Calculated properties

At the DFT (r2SCAN) level, CoDyGa5 (space group P4/mmm, #123) shows a Dy 5d orbital occupancy per atom of 2.6, a centre of gravity of the occupied Dy 5d states with respect to the Fermi energy of -3.05 eV, a Co 3d orbital occupancy per atom of 8.0, a centre of gravity of the occupied Co 3d states with respect to the Fermi energy of -1.83 eV, a Ga 4s orbital occupancy per atom of 1.1 and a centre of gravity of the occupied Ga 4s states with respect to the Fermi energy of -6.63 eV.
At the DFT (r2SCAN) level, LiAgF5 (space group I-4) shows an Ag 4d orbital occupancy per atom of 8.6, a centre of gravity of the occupied Ag 4d states with respect to the Fermi energy of -5.06 eV, a F 2p orbital occupancy per atom of 5.5 and a centre of gravity of the occupied F 2p states with respect to the Fermi energy of -2.65 eV.